First-principles data

| Crystal | Space group | Case | Functional | Result |
|---|---|---|---|---|
| Hf2PbGeO8 | Cmm2 | on the lattice of Hf2SnGeO8 | HSE | calculated minimum direct band gap 3.318 eV |
| MoN₂ | P6̄m2 | - | HSE | V/N 9.2 A^3/atom |